According to r²SCAN, Bi2 Cd1 Np1 O8 (Cmmm) has a volume of 14.8 Å³ per atom.
According to r²SCAN, Sc3 Se6 Y1 (P2<sub>1</sub>/m) has an electric field gradient V<sub>zz</sub> at Y of 1.64 ×10²¹ V/m² and a η<sub>Q</sub>(Y) of 0.85.
According to r²SCAN, Ba2 Pd1 Pt4 Sb3 (P-4m2) has a N(E<sub>F</sub>) of 0.52 per eV per atom.
According to r2SCAN+rVV10, Ba3MnU2S9 (P-3m1) has a NN Mn–S separation of 2.46 Å, a NN U–S separation of 2.53 Å and a NN Ba–S separation of 3.51 Å.
According to r²SCAN, dipotassium monofluorophosphate (Pnma) has an energy above the ground-state hull of 0.0 meV per atom, a cohesion energy of 4.68 eV atom⁻¹ and a density ρ of 2.59 g cm⁻³.
At the r²SCAN level, Al5 Fe6 V1 (P2/m) shows a C46 of 12.6 GPa.
According to r2SCAN+U, Co1 Cr1 O6 W1 (P4<sub>2</sub>nm) has an electron density-of-states effective mass of 1.3 m_e, an effective density of states for electrons at T = 300 K of 3.7e+19 per cm³, a gap to the next-higher conduction band in the same spin channel of 0.42 eV, a hole effective mass m<sub>p</sub>* of 4.9 m_e, a hole DOS mass m<sub>dh</sub> of 5.6 m_e and an effective valence band density of states (300 K) of 3.3e+20 per cm³.
At the r²SCAN level, Ca1 Ga1 Mg4 (Pmma) shows an electric field gradient V<sub>zz</sub> at Ca of 1.61 ×10²¹ V/m², a η<sub>Q</sub>(Ca) of 0.63, a Ca quadrupolar coupling magnitude of 1.59 MHz, a frequency of the uppermost Ca NQR line of 0.326 MHz, an electric field gradient V<sub>zz</sub> at Ga of -4.44 ×10²¹ V/m² and a η<sub>Q</sub>(Ga) of 0.08.